{"formula": "Mn3Pt7", "sg": "C2/m, #12", "xc": "r2SCAN", "max. atomic moment [Bohr magnetons]": 4.11, "magnetisation μ_0M [T]": 0.00, "Fermi-level spin polarization magnitude [%]": 0.00, "energy advantage of parallel spin alignment over the best alternative arrangement [meV per magnetic atom]": -68}
{"formula": "MgMnF5", "sg": "P-1", "xc": "r²SCAN+U", "max. atomic moment [Bohr magnetons]": 3.27, "magnetisation μ_0M [T]": 0.00, "energy advantage of parallel spin alignment over the best alternative arrangement [meV per magnetic atom]": -11}